Calculated properties

Within r2SCAN meta-GGA, D03 TaW3 is found to have an interband ε2 (3 eV) of 19 and an interband ε2 (5 eV) of 17.
V2Mn3Ga3 in Immm was studied in r2SCAN meta-GGA, where its volume equals 14 Å³/atom.
Within r2SCAN meta-GGA, Au8Mg2Y in C2/m, No. 12 is found to have a mean Bader basin volume (Y) of 13.4 Å³, a mean Bader basin volume (Mg) of 5.6 Å³ and a mean Bader basin volume (Au) of 22.0 Å³.
BiMn2OsO8 in Cmmm was studied in r2SCAN+U, where its field gradient Vzz (Bi) equals 44.0 ×10²¹ V/m², its field gradient's asymmetry (Bi) equals 0.94, its quadrupole coupling size (Bi) equals 449 MHz, its highest NQR line (Bi) equals 69.3 MHz, its field gradient Vzz (Mn) equals -1.97 ×10²¹ V/m² and its field gradient's asymmetry (Mn) equals 0.10.
Within r2SCAN meta-GGA, CoHf6Pt2 in Amm2, No. 38 is found to have a nearest neighbours (Hf–Co) of 2.50 Å and a nearest neighbours (Hf–Pt) of 2.74 Å.
Within r2SCAN+rVV10, Cl2GeSe in Pnna, No. 52 is found to have a distance to the next valence band of 0.00 eV.
Within r2SCAN meta-GGA, Cu2Pd4Pt3 in C2/m, No. 12 is found to have a permittivity at 633 nm (ε1) of -18 and a permittivity at 633 nm (ε2) of 20.
Within r2SCAN meta-GGA, AuPdSi in F-43m, No. 216 is found to have a mean Bader charge (Pd) of -0.29 e, a mean Bader charge (Au) of -0.62 e and a mean Bader charge (Si) of 0.91 e.
GaGd3O6 in Cmc2_1, No. 36 was studied in r2SCAN meta-GGA, where its Curie Weiss temperature equals -19 K.
InMg3Ni in C2/m, No. 12 was studied in r2SCAN meta-GGA, where its permittivity at 633 nm (ε1) equals -12 and its permittivity at 633 nm (ε2) equals 20.
Within r2SCAN + SOC, InLa3S6 in P2_12_12, No. 18 is found to have a valence spin splitting of 0.00 meV and a conduction spin splitting of 0.00 meV.
Within r2SCAN meta-GGA, Ba3SnTa2O9 in P-3m1 is found to have a volume of 15 Å³/atom.
Within r2SCAN meta-GGA, Al4Fe3Pd in P2/m, No. 10 is found to have a nearest neighbours (Fe–Al) of 2.52 Å and a nearest neighbours (Pd–Al) of 2.57 Å.
ordered Mg0.75Zn0.25O in Pmmm, No. 47 was studied in r2SCAN shifted to the HSE06 gap, where its refractive index at 589 nm (along a) equals 1.79, its refractive index at 589 nm (along b) equals 1.80 and its refractive index at 589 nm (along c) equals 1.79.
Within r2SCAN meta-GGA, B4Ca2Ir3Rh3 in P2/m, No. 10 is found to have a formation energy of -0.7 eV/atom.
Within r2SCAN meta-GGA, BaGa3Mn in Pm-3m, No. 221 is found to have a volume of 22 Å³/atom.
Within GW (G0W0@r2SCAN), Ca3IrO6 in R-3, No. 148 is found to have a computed least direct gap of 2.18 eV, a distance between the two spins' valence tops of 0.10 eV, a distance between the two spins' conduction bottoms of 0.09 eV, a quasiparticle weight at valence top of 0.70 and a quasiparticle weight at conduction bottom of 0.71.
Within r2SCAN meta-GGA, K2LiO4Re in I-4, No. 82 is found to have an energy above hull of 71 meV/atom, a cohesive energy of 4.65 eV/atom, a density of 4.47 g/cm³ and a formation energy with spin-orbit coupling of -1.868 eV/atom.
AcIInO6 in P312, No. 149 was studied in r2SCAN meta-GGA, where its site moments (I) equals 0.11 μB and its site moments (O) equals 0.12 μB.
SrPbCdO2Br2 in Cm was studied in r2SCAN meta-GGA, where its elastic constant (C11) equals 86.3 GPa, its elastic constant (C12) equals 30.1 GPa, its elastic constant (C13) equals 24.9 GPa, its elastic constant (C22) equals 68.2 GPa, its elastic constant (C23) equals 26.1 GPa and its elastic constant (C33) equals 53.4 GPa.
NiPd8Pt2 in C2/m, No. 12 was studied in r2SCAN meta-GGA, where its mean Bader charge (Ni) equals 0.41 e, its mean Bader charge (Pd) equals -0.01 e and its mean Bader charge (Pt) equals -0.18 e.
Within r2SCAN meta-GGA, Rb2Rh2S6U in C2/m, No. 12 is found to have an energy above hull of 13 meV/atom, a cohesive energy of 4.44 eV/atom, a density of 5.02 g/cm³ and a formation energy with spin-orbit coupling of -1.210 eV/atom.
Within r2SCAN meta-GGA, Ti4SnSb2 in I-42d is found to have a field gradient Vzz (Sb) of 3.33 ×10²¹ V/m², a field gradient's asymmetry (Sb) of 0.86, a quadrupole coupling size (Sb) of 43.8 MHz and a highest NQR line (Sb) of 11.8 MHz.
Within HSE06 hybrid DFT, Ag2CuF4 in Cmmm, No. 65 is found to have a computed least direct gap of 2.89 eV.